Computed values

At the r²SCAN level, Mg3Sc4Th (P4/mmm) shows a resistivity × MFP, worst axis of 19.4 ×10⁻¹⁶ Ω m² and a spin polarization P of the electric current of 4 %.
At the r²SCAN level, Ta3Nb2Pt (P4/mmm) shows a resistivity × MFP, worst axis of 15.2 ×10⁻¹⁶ Ω m².
According to r²SCAN, As4AuCa2Pd3 (P-4m2) has a resistivity × MFP, worst axis of 39.8 ×10⁻¹⁶ Ω m².
At the r²SCAN level, Au5Ba2Ga3 (P-4m2) shows a resistivity × MFP, worst axis of 49.5 ×10⁻¹⁶ Ω m².